DFT results

formula & space group & method & remark & enthalpy of mixing ΔH$_{mix}$ from the Fmmm end members Fe$_3$Co$_2$ and Fe$_3$Ni$_2$ [meV/atom] \\
\hline
Fe$_6$CoNi$_3$ & Amm2, no. 38 & DFT (PBEsol) & doubtful: the cell and its end members may not have kept one structure & 19.56 \\
Fe$_6$Co$_3$Ni & Amm2, no. 38 & EAM (force field) & doubtful: the cell and its end members may not have kept one structure & -7.777 \\